formula & system & method & remark & ¹⁷O quadrupole coupling C_Q (eQV_zz/h) [MHz] & asymmetry η$_Q$ of the quadrupole coupling tensor \\
\hline
amorphous In-Zn-O with In:Zn = 1:3 & O atom (bonded to 1 In and 3 Zn; 2.72 Å from the defect) at an O vacancy (charge +2; the missing O was bonded to 1 In and 3 Zn; nearest metals Zn at 2.1 Å, In at 2.2 Å, Zn at 2.3 Å, Zn at 2.4 Å and In at 3.4 Å) & r2SCAN & such values missed their lab check; a learned potential made the glass; includes a lasting rearrangement of the glass & 3.50 & 0.33 \\